Calculated properties

At the rev-vdW-DF2 level, COOH on Ni/Si-terminated NiSi(111) shows a q_Bader(ads) of -0.99 e, a work-function difference between the surface with and without the adsorbate, one adsorbate per 1.16 nm² of -0.20 eV and a highest harmonic vibrational frequency of the adsorbate of 3499 cm-1.
At the r²SCAN+rVV10 level, Ge2H6-adsorbed hydroxylated α-Al2O3 (0001) surface, 15.3 bridging OH groups/nm² (coverage 0.73 per nm², intact) shows a total Bader charge summed over the adsorbate atoms, net of nuclear charge of 0.02 e and a ΔE_vac on adsorption of 0.08 eV.